Simulation summary

| compound | case | functional | remark | segregation energy relative to a substitutional site in bulk Cu (negative = favorable segregation) [eV] |
|---|---|---|---|---|
| grain-boundary S in fcc Cu (Σ27 symmetric tilt, (115) plane, [1-10] axis) | substitutional at a Cu site 1.0 Å from the GB plane, one solute per 1.00 nm² | r²SCAN | this method missed its lab check | -0.34 |
| Nb at the Cu(111)/β-Si₃N₄(0001) coincidence interface | solute at an Cu site, 0.7 Å from the interface plane, 0.50 nm² of interface per solute atom, matching 9:1 surface unit cells, rotated 0°, Si₃N₄ at -0.3% and -0.3% strain | r²SCAN | not checked against measurements; an idealized interface, with no sites tried inside the Si3N4 | -0.67 |
| titanium at the coincidence-lattice interface of copper (111) with the nitrogen-terminated (0001) face of WC-type TaN | solute on the most open Cu site, one per 0.66 nm², 4:3 cell match, 30° rotation, TaN strain -0.6% and -0.6% | r²SCAN | not checked against measurements; an idealized interface, with no sites tried inside the TaN; the two sides sheared, so it depends on the coverage | 0.05 |